{"formula": "TlSe-type InGaTe2", "sg": "I4/mcm", "case": "P substituting for In, 1 in 8", "xc": "r2SCAN meta-GGA", "total magnetic moment per cell [μB]": 1.999, "largest on-site spin moment [μB]": 0.683}
{"formula": "GeSb2Te4", "sg": "R3m", "case": "Pd dopant on a Sb site (site 2 of 2), 1 out of 8", "xc": "TASK", "remark": "doubtful: the moment doesn't fit the electron count, so bands are partly filled on this k-mesh", "total magnetic moment per cell [μB]": 1.222, "largest on-site spin moment [μB]": 0.428}
{"formula": "CaF5Ti", "sg": "C2/c", "case": "Cl dopant on a F site (site 1 of 3), 1 out of 20", "xc": "r2SCAN meta-GGA", "total magnetic moment per cell [μB]": 4, "largest on-site spin moment [μB]": 0.753}
{"formula": "Cd6SeTe5", "sg": "P3m1", "case": "neutral Cd vacancy (site 4 of 6), 36-atom cell", "xc": "DFT-LDA", "total magnetic moment per cell [μB]": 0.082, "largest on-site spin moment [μB]": 0.009}
{"formula": "titanite-type CaGe2O5", "sg": "C2/c", "case": "K dopant on a Ca site, 1 out of 4", "xc": "r²SCAN+D3(BJ)-ATM", "total magnetic moment per cell [μB]": 1, "largest on-site spin moment [μB]": 0.698}
{"formula": "Ge3Si4Sn5", "sg": "P3m1", "case": "N dopant on a Ge site (site 1 of 3), 1 out of 9", "xc": "HSE06 hybrid DFT", "remark": "doubtful", "total magnetic moment per cell [μB]": 0.500, "largest on-site spin moment [μB]": 0.035}
{"formula": "Ba2LaO6Ru", "sg": "R-3", "case": "Pt dopant on a Ru site, 1 out of 4", "xc": "r²SCAN+rVV10", "remark": "not the ground state", "total magnetic moment per cell [μB]": 8, "largest on-site spin moment [μB]": 1.731}
{"formula": "half-Heusler RuSbV", "case": "Ir dopant on a Ru site, 1 out of 8", "xc": "SCAN", "remark": "doubtful: the moment doesn't fit the electron count, so bands are partly filled on this k-mesh", "total magnetic moment per cell [μB]": 0.778, "largest on-site spin moment [μB]": 0.153}
{"formula": "OSU", "sg": "P4/nmm", "case": "Br dopant on a S site, 1 out of 8", "xc": "PBEsol+U+SOC", "total magnetic moment per cell [μB]": 12.51, "largest on-site spin moment [μB]": 1.647, "maximum magnitude of the site-projected orbital moment [μB]": 3.576}
{"formula": "VMn2Se3", "sg": "Pm", "case": "Fe substituting for Mn (8-fold site), 1 in 8", "xc": "r²SCAN+rVV10", "total magnetic moment per cell [μB]": 1, "largest on-site spin moment [μB]": 4.043}
{"formula": "6H-CSi", "case": "Mn dopant on a Si site (site 3 of 3), 1 out of 24", "xc": "DFT (PBEsol)", "total magnetic moment per cell [μB]": 3, "largest on-site spin moment [μB]": 2.443}
{"formula": "ordered Mg0.5Cd0.5S", "sg": "P3m1", "case": "Mn dopant on a Cd site (site 2 of 3), 1 out of 9", "xc": "mTASK", "total magnetic moment per cell [μB]": 4.923, "largest on-site spin moment [μB]": 4.557}